Computed values

Formula, Space group, Theory, Formation energy [eV per atom], experiment
rutile-type silicon(IV) oxide, -, DFT (PBEsol), -2.73, "formation enthalpy = -874.4 kJ/mol (stishovite, 298 K)"
CoErSi, #62, DFT (PBE), -0.75, -